Calculated properties

compound	space group	system	method	remark	result
reaction MoF5(g) + 27/4 SiH2I2(g) → MoSi2(s) + 1/4 SiF4(g) + 4 SiFI3(g) + 1/2 SiHI3(g) + 13/2 H2(g)	-	-	optB88-vdW//rev-vdW-DF2	this method missed its lab check, putting depositions too far uphill	reaction energy without zero-point or thermal corrections -6.58 eV; free energy of reaction, ΔG$_{r}$, at 200 °C and a partial pressure of 1 bar for each gas -7.84 eV; free energy of reaction, ΔG$_{r}$, at 300 °C and a partial pressure of 1 bar for each gas -8.07 eV; free energy of reaction, ΔG$_{r}$, at 400 °C and a partial pressure of 1 bar for each gas -8.31 eV
amorphous InGaZnO$_{4}$ surface carrying 6.9 × 10¹⁴ OH/cm²	-	band of the Si-O stretch of O bonded to Ga and Si (mixed with the Ga-O stretch of O bonded to Ga and Si; one mode per cell) at the reacting site before the step O-H* + O-SiH2(NHtBu)* → (O)2SiH2* + tBuNH2 (earlier: SiH2(NHtBu)2 binds at O-H and loses NHtBu as tBuNH2), supercell cross-section 1.2 nm²	rev-vdW-DF2	one small patch, and a learned potential made the glass	mean internuclear distance r of the bonds taking part in the stretch 1.639 Å
clean Ti-terminated TiN(111) surface with an adsorbed Nb_6 cluster	-	lowest total energy among the structures sampled, no cluster-surface reaction	GGA-PBEsol	the same calculation in r2SCAN+rVV10 missed its lab check; a larger cell may hold a lower, longer shape; the slab's magnetism may be an artefact	energy per metal atom referenced to the bulk phase of the metal 0.69 eV; energy to split into supported clusters of 4 and 2 atoms 0.96 eV; energy to split into supported clusters of 3 and 3 atoms 1.47 eV
reaction NiCp2* → Ni(Cp)* + (Cp)* on Ni/Si-terminated NiSi(111) precovered with 7.8 Ni per nm²	-	cell cross-section 1.54 nm^2	harmonic transition-state theory on optB88-vdW//rev-vdW-DF2	the same calculation in rev-vdW-DF2 missed its lab check on clean surfaces' barriers; an adsorbate's ring lies on the surface, and has nearly left its metal; may be too fast, as any rise to the separated fragments isn't counted	log10(k$_{f}$/s⁻¹) at 200 °C 12.8; log10(k$_{f}$/s⁻¹) at 300 °C 12.9; log10(k$_{f}$/s⁻¹) at 400 °C 12.9
ordered Hf$_{0.5}$Zr$_{0.5}$O$_{2}$	Pc, No. 7	$\mathrm{Sc_{Hf}}$-$\mathrm{F_{O}}$ complex, polar orthorhombic phase, Hf and Zr in alternate (001) planes, charge -1, spin 1/2, on the O site with 2 Hf and 1 Zr at a mean 2.11 Å, about C1 symmetry, nucleus: Zr with 7 O at 2.02 to 2.30 Å, 3.52 Å from the atom with the most spin	DD-PBE0 on HSE06 geometries	hardly checked against measurements for such a metal; the orbital term is left out, and may be large; the isotropic part lacks core polarization	⁹¹Zr anisotropic hyperfine coupling constant b (A∥ = a + 2b) 0.54 MHz
(101) surface of α-cristobalite SiO$_{2}$ with 4.9 Q³ silanols per nm²	-	reaction Ge-O-H* + GaMe3 → Ge-O-GaMe2* + CH4 (next cycle's ligand exchange; following O-H* + GeCl4 → O-GeCl3* + HCl and then O-GeCl3* + H2O → O-GeCl2(OH)* + HCl and then O-GeCl2(OH)* + H2O → O-GeCl(OH)2* + HCl and then O-GeCl(OH)2* + H2O → O-Ge(OH)3* + HCl; the grafted Ge is bonded to one O of the surface), slab area 1.63 nm² per cell	transition-state theory on HSE06-D3(BJ)//r2SCAN+rVV10	r2SCAN+rVV10 missed its lab check on barriers	log10 of the rate constant (s⁻¹) for reaction from the adsorbed state at 300 °C 6.6; log10 of the rate constant (s⁻¹) for reaction from the adsorbed state at 400 °C 7.5
NTa	Fm$\bar{3}$m, No. 225	freestanding 0.22-nm-thick (100)-oriented thin film, conduction along [001] at 300 K, thickness of 1 atomic plane	PBEsol on rescaled r2SCAN geometries	not checked against measurements	ballistic electrical conductance per unit width with a rigid -0.2 eV shift of the Fermi level 5.23 G₀/nm; ballistic electrical conductance per unit width with a rigid -0.1 eV shift of the Fermi level 5.47 G₀/nm; ballistic electrical conductance per unit width with a rigid +0.1 eV shift of the Fermi level 5.90 G₀/nm; ballistic electrical conductance per unit width with a rigid +0.2 eV shift of the Fermi level 6.06 G₀/nm
the gas-phase protolysis ZrH2F2 + H2 → ZrH3F + HF	-	-	collision-limit rate theory on CCSD(T)//ωB97X-D3(BJ)	the same calculation in ωB97M-V missed its lab check on rates; no saddle was found, and the real rate may be far lower	upper limit to log₁₀ k at 100 °C (high-pressure limit, k in cm³ molecule⁻¹ s⁻¹) -40.8; upper limit to log₁₀ k at 200 °C (high-pressure limit, k in cm³ molecule⁻¹ s⁻¹) -33.9; upper limit to log₁₀ k at 300 °C (high-pressure limit, k in cm³ molecule⁻¹ s⁻¹) -29.4; upper limit to log₁₀ k at 400 °C (high-pressure limit, k in cm³ molecule⁻¹ s⁻¹) -26.3
RhCl(PF3)2* → Rh(PF3)2* + Cl* on Rh(211) precovered with 11.2 B/nm²	-	simulation cell of 1.78 nm² in the surface plane	r2SCAN+rVV10//rev-vdW-DF2	the same calculation in rev-vdW-DF2 missed its lab check on clean surfaces' barriers; the surface itself rearranges; only an estimate, as no saddle converged; the slab's lower magnetic state isn't used	TS energy vs. gas-phase reactant -4.35 eV
[Fe(C$_{3}$H$_{2}$O$_{4}$)$_{2}$(H$_{2}$O)$_{2}$]²⁻ dianion in the aqueous phase	-	octahedral, quintet, ligand bound by 4 carboxyl O; ligand, in any protonation state: malonate	ωB97M-V/SMD//B3LYP-D4 with no outer waters	-	minimum WBI of the Fe–O bonds to the ligand's carboxyl donor atoms 0.17; Fe–O(ligand carboxyl) Wiberg bond order (max.) 0.21; Wiberg bond index between iron and the aqua ligand 0.12
a-Ga-Zn-O (cation ratio Ga:Zn = 1:2)	-	O atom (neighbours Ga at 1.81 Å (which has 4 O), Zn at 1.91 Å (3 O), Zn at 1.93 Å (4 O); 3.91 Å from the defect) at an O vacancy holding one H (charge 0; as H on metal; the missing O was bonded to 1 Ga and 3 Zn; nearest metals Ga at 2.0 Å, Zn at 2.0 Å, Zn at 2.3 Å, Zn at 2.4 Å and Ga at 3.6 Å)	LAK on r2SCAN geometries	not checked against measurements; a learned potential made the glass; this form is never the stable one in HSE06	Fermi contact coupling A$_{iso}$ of ¹⁷O -36.2 MHz; ¹⁷O hyperfine principal value (smallest in magnitude) -28.9 MHz; intermediate-magnitude principal value of the ¹⁷O hyperfine tensor -29.1 MHz; largest-magnitude ¹⁷O A-tensor principal component -50.6 MHz
parallel bilayer of CdI2-type ZnBr2 on SnS2 sliding from AbC AbC to AbC BcA stacking	-	bottom-up stacking notation, uppercase anions, strained into a commensurate 1×1 cell	LDA	not checked against measurements; the LDA lacks long-range dispersion	E$_{bind}$ in the AbC AbC stacking 8.75 meV/Å^2
reaction Ru(C2H5)Cp(CO)2* + O* → Ru(CH3CH)Cp(CO)2* + OH* on Ru(10-11)	-	-	r2SCAN+rVV10//rev-vdW-DF2	the same calculation in rev-vdW-DF2 missed its lab check; the barrier may be far too high, as the path may not begin at the reactant's lowest pose	transition-state energy relative to the separately adsorbed reactants 1.75 eV
SiH$_{3}$CH$_{3}$* dissociation into SiH$_{2}$CH$_{3}$* and H* on Si-terminated NbSi$_{2}$(10$\bar{1}$2) with 16.9 preadsorbed Nb atoms per nm²	-	cell cross-section 1.53 nm^2	optB88-vdW//rev-vdW-DF2	the same calculation in rev-vdW-DF2 missed its lab check on clean surfaces' barriers; the surface itself rearranges; the layer rearranges into a lower form than its reference; the layer is metastable; no saddle, as the path falls straight to the products	energy of the highest point on the proposed path relative to the gas-phase reactant -1.99 eV
N$_{3}$Nb$_{4}$	I4/mmm, No. 139	$\mathrm{Re_{i}}$ center	PBEsol on r2SCAN geometries	not checked against measurements	dissolution energy of Re, referenced to bulk Re 7.26 eV
bare Ir(111) surface	-	Cl atom (bonded to Ge) of intact adsorbed GeCl4, adsorbate coverage of 0.98 per nm²	r2SCAN ΔSCF on r2SCAN+rVV10 geometries	not checked against measurements; partly dissociated, with a bond stretched by over 18%; at best metastable, as a reacted form is lower; a charge-transfer final state, so the main line may lie higher	Cl 2p3/2 BE shift (after adding the work function of the surface without adsorbates, reference: Cl attached to Ge in GeCl$_{4}$ vapor) -2.82 eV; electronic relaxation part of the work-function-corrected chlorine 2p3/2 XPS shift vs. Cl attached to Ge in GeCl$_{4}$ vapour (Φ of the adsorbate-free surface added) -2.55 eV